{"formula": "AlSb", "case": "Al-site Ge, charge +1, defect conc. 1E20 cm-3, w/o free-carrier scattering", "xc": "HSE06 (partly with r²SCAN force constants) + T-matrix and Boltzmann transport", "remark": "the same calculation in r2SCAN missed its lab check on dopants that give free carriers; the defect's scattering is probably a little low", "lattice thermal conductivity κL at room temperature including only the force-constant perturbation of the defect [W/m·K]": 54.3}
{"formula": "beta-Ga2O3", "sg": "C2/m", "case": "Ga-site Nb, Ga_oct site, charge state +2, n_def = 1 × 10²⁰ cm⁻³, scattering by free carriers not included, isotropic average", "xc": "PBEsol (partly with r²SCAN force constants) + T-matrix and Boltzmann transport", "remark": "the same calculation in r2SCAN missed its lab check on dopants that give free carriers", "κ_lat at room temperature with the defects modeled as pure mass disorder [W/m·K]": 16.8}
{"formula": "bixbyite In2O3", "case": "In-site Ti, In site with C2 symmetry, charge state +1, free-carrier scattering neglected, defect concentration 1 × 10²⁰ cm⁻³", "xc": "PBEsol (partly with r²SCAN force constants) + T-matrix and Boltzmann transport", "remark": "the same calculation in r2SCAN missed its lab check on dopants that give free carriers; the defect's scattering is probably a little low", "lattice thermal conductivity κL at room temperature for a boundary mean free path of 20 nm [W/m·K]": 3.41, "lattice thermal conductivity κL at room temperature for a boundary mean free path of 100 nm [W/m·K]": 5.69, "lattice thermal conductivity κL at room temperature for a boundary mean free path of 1000 nm [W/m·K]": 9.58}
{"formula": "InP", "case": "In-site Ru, charge +1, defect conc. 1E20 cm-3, w/o free-carrier scattering", "xc": "r²SCAN + T-matrix and Boltzmann transport", "remark": "this method missed its lab check on dopants that give free carriers", "κ_lat at room temperature with the defects modeled as pure mass disorder [W/m·K]": 60.7}